Calculations on an O atom (bonded to 3 In and 1 Zn at 2.08 to 2.34 Å) in amorphous 10:1:1 indium-gallium-zinc oxide (pristine structure from quench run 3) with LAK on r²SCAN geometries (remark: such values missed their lab check; a learned potential made the glass) yield a quadrupole coupling C_Q of ¹⁷O of 2.59 MHz. With HSE06 on r²SCAN geometries, we obtain for an O atom (bonded to 1 In, 1 Ga and 2 Zn; 3.06 Å from the defect) at interstitial H (charge +1; as a hydroxyl; nearest metals Ga at 2.5 Å, Zn at 2.7 Å, Zn at 2.7 Å, In at 2.8 Å and Zn at 2.8 Å) in amorphous InGaZnO4 generated with a cooling rate of 3 K/ps (remark: such values missed their lab check; a learned potential made the glass) a quadrupole coupling C_Q of ¹⁷O of -2.95 MHz. Calculations on an O atom (bonded to 1 In and 2 Ga; 3.95 Å from the defect) at interstitial H (charge -1; as a hydroxyl; nearest metals Zn at 2.5 Å, Ga at 2.6 Å, Zn at 2.6 Å, Zn at 2.6 Å and In at 2.7 Å) in amorphous In-Ga-Zn oxide (In:Ga:Zn = 3:1:2) with LAK on r²SCAN geometries (remark: such values missed their lab check; a learned potential made the glass; it may ionize in a larger cell; metals trap two of the electrons, and in HSE06 such forms are almost never as stable as charge +1; includes a lasting rearrangement of the glass) yield a quadrupole coupling C_Q of ¹⁷O of 5.74 MHz. With HSE06 on r²SCAN geometries, we obtain for an O atom (bonded to 4 In; 3.47 Å from the defect) at an O vacancy (charge 0; the missing O was bonded to 3 In and 1 Ga; nearest metals Ga at 1.6 Å, In at 1.9 Å, In at 2.4 Å, In at 2.5 Å and In at 3.7 Å) in a-InGaO (In:Ga = 3:1) (remark: such values missed their lab check; a learned potential made the glass) a quadrupole coupling C_Q of ¹⁷O of -1.59 MHz.